According to optB88-vdW//rev-vdW-DF2, CH$_{3}$(ads) → CH$_{2}$(ads) + H(ads) on NiSi(010) (Ni/Si termination, b < a < c) (remark: not checked against measurements) has a reaction energy (each species adsorbed separately) of -0.01 eV.
At the optB88-vdW//rev-vdW-DF2 level, the reaction Ta(N(CH3)2)5* → Ta(CH3NCH2)(N(CH3)2)4* + H* on Al-terminated Al3Ta(110) (remark: this method puts whole depositions too far uphill) shows a reaction energy (each species adsorbed separately) of 0.02 eV.
At the rev-vdW-DF2 level, the elementary step MoO$_{2}$F$_{2}$* + Al* → MoO$_{2}$F* + AlF* on Mo(110) (remark: this method puts whole depositions too far uphill) shows a reaction energy (each species adsorbed separately) of -0.93 eV.
At the optB88-vdW//r2SCAN+rVV10 level, the reaction [C5H7O2]* + RuO4 → [C5H7O2]O2RuO2* at a full inhibitor layer of acetylacetone (enol) (bound by Hacac + NH2* → C5H7O2* + NH3; 3.4 per nm²), less one molecule per cell, on amorphous Si3N4 with 4.3 NH2 and 4.3 NH per nm² (1.16 nm² cell) (remark: not checked against measurements; its edge-sharing tetrahedra may be unusually reactive; one patch of a glass that a learned potential made; the slab has a lower form) shows a reaction energy (from the separated reactants to the adsorbed products) of -1.55 eV.
According to r2SCAN+rVV10, the reaction O-H* + HfCp(NMe2)3 → O-Hf(C5H5)(NMe2)2* + HNMe2 (HfCp(NMe2)3 = (cyclopentadienyl)tris(dimethylamido)hafnium) at a full inhibitor layer of bis(dimethylamino)dimethylsilane (bound by SiMe2(NMe2)2 + H* → SiC4H12N* + C2H7N; 1.7 per nm²), less one molecule per cell, on a-HfO$_{2}$ with an OH site density of 6.7 sites/nm² (1.19 nm² cell) (remark: not checked against measurements; one patch of a glass that a learned potential made) has a reaction energy (from the separated reactants to the adsorbed products) of -1.51 eV and a reaction energy (from the separated reactants to the separated products) of -1.15 eV.
At the r2SCAN+rVV10 level, the reaction [C6H6N]* + Ru(EtCp)2 → EtCp* + [C6H6N]Ru(EtCp)* (Ru(EtCp)2 = bis(ethylcyclopentadienyl)ruthenium) at a full inhibitor layer of aniline (bound by aniline + OH* → C6H6N* + H2O; 2.3 per nm²) on hydroxylated monoclinic ZrO$_{2}$ (-111) surface with a bridging OH density of 4.5 nm⁻² (1.33 nm² cell) (remark: not checked against measurements) shows a reaction energy (from the separated reactants to the adsorbed products) of 0.95 eV.
At the rev-vdW-DF2 level, CH$_{2}$NCH(a) → CH$_{2}$N(a) + CH(a) on the (110) face of CsCl-prototype RuSi terminated by both Ru and Si (remark: not checked against measurements) shows a reaction energy (each species adsorbed separately) of -0.49 eV.
According to optB88-vdW//rev-vdW-DF2, the elementary step Zn(C$_{2}$H$_{5}$)* → Zn* + C$_{2}$H$_{5}$* on the (0001) surface of ruthenium (remark: this method puts whole depositions too far uphill) has a reaction energy (each species adsorbed separately) of -0.29 eV.
At the PBE0-D3(BJ) on r2SCAN+rVV10 geometries level, the reaction Si-O + HF → Si-F + H-O of one molecule with one Si-O bond in Hf$_{2}$Si$_{2}$O$_{5}$N$_{2}$ in non-crystalline form (at one 1.64 Å bond picked for a low transition state and for a low product, with the attacked Si bonded to 3 O and 1 N, and the leaving O to 1 Si and 2 Hf at angles of 90° and 138° to the bond) (remark: the same calculation in r2SCAN+rVV10 missed its lab check on reaction energies; a learned potential made the glass; other bonds change too; the search is unsure in glasses with a metal; the attacked bond doesn't fully break) shows a reaction energy (from the free gas and the empty glass, negative if favourable) of -0.83 eV.
At the rev-vdW-DF2//r2SCAN+rVV10 level, the reaction MoCl5 → MoCl4* + Cl* at a full inhibitor layer of butylphosphonic acid (bound by BuPO3H2 → PC4H10O3* + ½ H2; 5.6 per nm²), less one molecule per cell, on bare TiN(100) (1.78 nm² cell) (remark: not checked against measurements; a product has no bond to the surface, and might desorb) shows a reaction energy (from the separated reactants to the adsorbed products) of -1.41 eV.
At the optB88-vdW//rev-vdW-DF2 level, the reaction SiBr2N(CH3)2* → N(CH3)2* + SiBr2* on Si-terminated hexagonal MoSi2(10-11) (remark: not checked against measurements) shows a reaction energy (each species adsorbed separately) of -0.23 eV.
According to HSE06-D3(BJ)//r2SCAN+rVV10, the reaction H* + H* → H2(g) (recombinative desorption) at two bonded surface atoms (Al-H and N-H) on otherwise clean AlN(10-10) (1.23 nm² cell) (remark: not checked against measurements) has a reaction energy (to the separated products) of 1.82 eV, a reaction energy (to the adsorbed products, before desorption) of 1.50 eV and a desorption energy of the gaseous product of 0.31 eV.